{"formula": "hydroxylated α-cristobalite SiO2(101) (single silanols, 4.9 OH/nm²)", "case": "band of the symmetric Si-C stretch of CH3 bonded to Si (mixed with the symmetric Si-O stretch of O bonded to two Si; one mode per cell) at the reacting site before the step O-SiMe3* + BCl3 → O-BCl2* + SiMe3Cl (earlier: SiMe3(NMe2) binds at O-H and loses NMe2 as HNMe2), simulation cell of 1.6 nm²", "xc": "GGA-PBEsol", "mean length of the stretching bonds [Å]": 1.864}